First-principles data

With r²SCAN-L, we obtain for Pb2HgSnTeSe3 [Pm] (remark: doubtful: it includes the strain energy of another functional's geometry) an energy of mixing from Pb2HgSnTe4 and Pb2HgSnSe4 in the P2/m structure of -4.076 meV/atom.
With DFT-r2SCAN, we obtain for a tellurium dopant on a selenium site (next to 1 Mn, 1 Nb and 2 V) in NbVMnSe$_{4}$ [P1] (site fraction 1/16) (remark: doubtful: the cells may differ in a second way, such as a distortion that only some of them made, so their differences needn't come from the stated change) a density of states within about 0.4 eV of the Fermi level of 0.227 states/eV per atom.
With DFT-r2SCAN, we obtain for neutral rhodium on the magnesium site in ordered Mg$_{0.25}$Zn$_{0.75}$Rh [R$\bar{3}$m] (32-atom supercell, referenced to the pure elements) a defect formation energy of 1.50 eV.
With BEEF-vdW, we obtain for the (110) surface of Ca3CuN2O [P4/mmm] (12.3 Å film) a density of states within about 0.2 eV of the Fermi level of 0.608 states/eV per atom.
With DFT-r2SCAN, we obtain for YRu$_{2}$Zn$_{2}$C [P4/mmm] a lattice constant a of 4.067 Å and a lattice constant c of 5.427 Å.
Calculations on Zn2Hg2SSe3 [Cm] with HISS yield a computed band gap of 1.10 eV.
With MACE-MPA-0 (machine-learned potential), we obtain for ScMo$_{5}$ (100) [C2/m] (slab thickness = 9.6 Å) a surface energy of 3.12 J/m².
Calculations on ScGa$_{2}$N$_{3}$ (010) [Cmc2$_{1}$] (slab thickness = 8.6 Å) with DFT-HSE06 yield a computed band gap of 3.05 eV.
With DFT-HSE06, we obtain for Ag$_{3}$Zn$_{4}$Al$_{4}$ [P$\bar{1}$] (remark: doubtful: it includes the strain energy of another functional's geometry) an energy of formation of 0.01 eV per atom.
Calculations on a calcium dopant on a magnesium site in MgIn$_{7}$ [Fm$\bar{3}$m] (site fraction 1/4) with DFT-r2SCAN yield a lattice constant a of 9.346 Å, a mean distance from the doped site to its 12 nearest neighbours of 3.361 Å and a change in volume per atom of 0.891 %.
With DFT-PBEsol, we obtain for Ir$_{4}$CoAl$_{5}$ (110) [P4/mmm] (slab thickness = 6.3 Å) a net moment of 0.00 μB per atom.
With DFT-r2SCAN, we obtain for In$_{2}$GaAl$_{2}$As$_{5}$ [Imm2] a mean electron mass of 0.08 electron masses.